DFT results

CHGNet 0.3.0 (machine-learned potential) run on Nb1 O4 V1 (P-42_1m) finished: lowest zone-centre optic mode frequency (negative when imaginary) = -29.50 cm-1
LAK run on O2 Pt1 Zn1 (P4/nmm) (remark: doubtful) finished: orientationally averaged effective hole mass (harmonic average) = 0.453 m0
HSE06+D3(BJ) run on 6H-SiC (P6_3mc), P(Si) center (site 1 of 3), 1 out of 24 (remark: doubtful) finished: total spin moment per cell = 0.500 μ_B, maximum site-projected spin moment = 0.006 μ_B
r2SCAN run on Au1 Sn1 (Cmcm), -1.5% biaxial strain in the (11-20) plane finished: average DOS within approximately ±0.4 eV of the Fermi level = 0.343 states/eV per atom